{"formula": "clean (010)-oriented NiSi surface (Pnma convention, b shorter than a and c)", "case": "surface Si atom (bonded to 6 Ni, and to Ti of the adsorbate; 1.4 Å below the adsorbate-free surface's top heavy atom) beside reacted TiCl4 (split into Cl3Ti (on Ni and Si) and Cl (on Si)), at a coverage of 0.89/nm²", "xc": "PBEsol ΔSCF on r²SCAN+rVV10 geometries", "remark": "its lab check passed, but had no case like this; the thin slab distorts; the surface is metastable, as it has a lower form; other products may be lower", "Si 2p3/2 core-level binding energy relative to EF (calibrated against one experimental peak) [eV]": 99.53, "Si 2p3/2 relative binding energy (substrate line set to zero) [eV]": -0.23}
{"formula": "Si(110), with one H on each top Si atom", "case": "surface Si atom (bonded to H and 3 Si; 2.0 Å below the adsorbate-free surface's top heavy atom) beside reacted F2 (split into 2 × F (on Si)), coverage 0.80 per nm²", "xc": "HSE06 ΔSCF on r²SCAN+rVV10 geometries", "remark": "other products may be lower", "Si 2p3/2 core-electron binding energy (CEBE) from the adsorbate-free substrate's vacuum level on a scale anchored to one measured line [eV]": 104.14, "Si 2p3/2 relative binding energy (substrate line set to zero) [eV]": 0.18}
{"formula": "clean β-Si3N4(0001) surface", "case": "surface Si atom (bonded to 3 N, and to C of the adsorbate; 0.2 Å below the adsorbate-free surface's top heavy atom) beside intact adsorbed AlMe2Cl, at a coverage of 0.67/nm²", "xc": "PBEsol ΔSCF on r²SCAN+rVV10 geometries", "remark": "its lab check passed, but had no case like this; the surface is metastable, as it has a lower form; at best metastable, as a reacted form is lower", "Si 2p3/2 core-electron binding energy (CEBE) from the adsorbate-free substrate's vacuum level on a scale anchored to one measured line [eV]": 106.43, "Si 2p3/2 relative binding energy (substrate line set to zero) [eV]": -0.30}
{"formula": "RuAl(110) (clean surface)", "case": "Si atom (bonded to H and 3 N) of intact adsorbed SiH(NMe2)3, at a coverage of 1.00/nm²", "xc": "RPBE ΔSCF on r²SCAN+rVV10 geometries", "remark": "its lab check passed, but had no case like this; at best metastable, as a reacted form is lower; the hole is probably overscreened in this small cell", "Si 2p3/2 core-level binding energy relative to EF (calibrated against one experimental peak) [eV]": 101.89}
{"formula": "OH-terminated amorphous SiO2 (4.1 OH nm⁻²)", "case": "Si atom (in C6H16NSi; bonded to N and 2 C, and to O of the surface) of the adsorbed product of the step O-H* + SiMe3(NEt2) → O-SiMe2(NEt2)* + CH4, at a coverage of 0.69/nm²", "xc": "PBEsol ΔSCF on r²SCAN+rVV10 geometries", "remark": "its lab check passed, but had no case like this; one small patch, and a learned potential made the glass; the surface is metastable, as it has a lower form; the product may have lower forms", "Si 2p3/2 core-electron binding energy (CEBE) from the adsorbate-free substrate's vacuum level on a scale anchored to one measured line [eV]": 106.86, "Si 2p3/2 relative binding energy (substrate line set to zero) [eV]": -1.73}